At the PBE0-D3(BJ)//ωB97X-D3(BJ) level, the gas-phase dissociative ionization e⁻ + ZrCl(NMe2)2 → Zr(NMe2)2⁺ + Cl + 2 e⁻ (remark: not checked against measurements) shows a thermochemical threshold at 0 K of 10.86 eV.
According to scalar-relativistic MP2, the Na–Ni pair (neutral atoms, isolated) (lowest electronic state found, relative to the separated-atom limit) (remark: not checked against measurements) has an interatomic potential at 0.15 Å of 10420.8 eV, an interatomic potential at 0.2 Å of 5934.1 eV, an interatomic potential at 0.25 Å of 3756.7 eV, an interatomic potential at 0.3 Å of 2513.7 eV, an interatomic potential at 0.35 Å of 1686.1 eV and an interatomic potential at 0.4 Å of 1161.0 eV.
At the B2GP-PLYP-D3(BJ)//ωB97X-D3(BJ) level, the unimolecular decomposition of HCO(g) to CO(g) and H(g) (remark: not checked against measurements) shows a D_0 of 0.67 eV.
At the r²SCAN-D4/SMD//B3LYP-D4 level, the aqueous cleavage of the Si-N bond of Si(NHSiH3)2(NH2)-NH2 (a cluster model of silicon nitride) by water (3 further explicit waters, in pure water, associative path) (remark: this method missed its lab check; ωB97M-V's Si-N barriers are far below those from measured etch rates) shows a Gibbs free energy of activation ΔG‡ at 25 °C for the greatest climb from the reactants or any previously reached minimum of 69.7 kJ/mol and a per-bond log10 TST rate (rate in s⁻¹) in water alone at T = 25 °C of 0.6.